Simulation summary

dielectric-dependent range-separated hybrid r2SCAN run on O_Se point defect in suspended monolayer GaSe finished: ground-state charge for electron chemical potential at midgap = 0.00 e, highest stable charge state = 0.00 e, q_min (stable charge states) = -1 e
HSE06 (relaxed in HSE06) run on N on O's site in amorphous In2O3, at an O site originally bonded to In at 2.10 Å, In at 2.18 Å, In at 2.21 Å, In at 2.22 Å (remark: a learned potential made the glass; not checked against measurements, and a related check on crystals missed; one site in one model) finished: V_O filling energy per ½N2 (charge +2 vacant, -1 occupied, εF at the CBM, negative if energy is released) = 2.45 eV
hybrid DFT (HSE06) run on zinc-blende SiGe, Fe interstitial (Fe_i), an ordered alloy, charge 0, spin 1, about Td symmetry, nucleus: Ge with 4 Si at 2.40 Å, 4.8 Å from the atom with the most spin, mean of 4 alike (remark: the isotropic part lacks core polarization) finished: isotropic hyperfine coupling A_iso of the ⁷³Ge nucleus = 4.44 MHz, anisotropic ⁷³Ge hyperfine coupling constant b (A∥ = a + 2b) = -0.12 MHz
r2SCAN+rVV10 run on NMe3 adsorbed on bare α-Al2O3(0001), coverage 0.73 per nm², intact finished: adsorption energy (negative if bound) = -2.29 eV
r2SCAN-D4//ωB97X-D3(BJ) run on cleavage of the WF2Cl3–F bond in gas-phase WF3Cl3 (remark: not checked against measurements) finished: bond dissociation energy at 0 K = 4.47 eV
DFT (r2SCAN) run on polar orthorhombic (Pca21) ZrO2 with La on 6.25% of the cation sites and Nb on 6.25% of the cation sites, (001) film at +2% biaxial strain, one quasi-random Zr28La2Nb2O64 cell, single domain, axis 1 the long one and 3 along the polarization as counted from fluorite (remark: not checked against measurements) finished: out-of-plane d33,f of a substrate-clamped film = -11.76 pm/V
scalar-relativistic ωB97M-V run on single gas-phase pair of neutral Be and Al atoms, lowest electronic state found, relative to the separate atoms (remark: not checked against measurements) finished: interatomic potential at 0.6 Å = 107.9 eV, interatomic potential at 0.7 Å = 67.34 eV, interatomic potential at 0.8 Å = 44.49 eV, interatomic potential at 0.9 Å = 31.07 eV, interatomic potential at 1 Å = 22.62 eV, interatomic potential at 1.1 Å = 16.88 eV
ωB97M-V/C-PCM//B3LYP-D4 with no outer waters run on reaction of [Ti(OH)4(H2O)2] with C10H16N2O8 in water to give [Ti(C10H12N2O8)(H2O)] and 5 H2O, ligand, in any protonation state: ethylenediaminetetraacetate (remark: not checked against measurements, and ωB97M-V/SMD's mean absolute error on binding constants is 8.1 log units) finished: base-10 logarithm of the equilibrium constant at 25 °C = 31.2
r2SCAN+rVV10 run on wurtzite AlN in which Mg replaces 8.33% of the cations and O replaces 8.33% of the anions, stress-free, one quasi-random Al44Mg4N44O4 cell, uniform polarization reversal through the layered hexagonal structure (remark: this method missed its lab check; real films switch at far lower fields) finished: Ec,int from the path's maximum slope, forward direction = 27.0 MV/cm, backward intrinsic coercive field (maximum-slope estimate from the switching path) = 27.1 MV/cm
ωB97M-V//ωB97X-D3(BJ) run on gas-phase dissociative ionization e⁻ + Mg(NH2)(NEtMe) → Mg(NEtMe) + NH2⁺ + 2 e⁻ (remark: not checked against measurements) finished: 0 K thermochemical threshold energy = 14.80 eV
ωB97M-V//ωB97X-D3(BJ) run on gas-phase abstraction reaction of O atoms with SiH2Cl2 to give SiHCl2 and OH finished: H(products) − H(reactants) at 298 K = -43.9 kJ/mol, ΔGr at 1 bar and 100 °C = -55.9 kJ/mol, ΔGr at 1 bar and 200 °C = -59.2 kJ/mol, ΔGr at 1 bar and 300 °C = -62.5 kJ/mol, ΔGr at 1 bar and 400 °C = -65.7 kJ/mol
HSE06-D3(BJ)//r2SCAN+rVV10 run on α-cristobalite SiO2(101) surface with a single-silanol density of 4.9 nm⁻², reaction O-SiMe3* + Sn(NMe2)4 → O-Sn(NMe2)3* + SiMe3(NMe2) (inhibitor's displacement; following O-H* + SiMe3(NMe2) → O-SiMe3* + HNMe2; the grafted Si is bonded to one O of the surface), 1.63 nm² cell (remark: not checked against measurements; includes a rearrangement after desorption) finished: energy required to desorb the gaseous product = -0.34 eV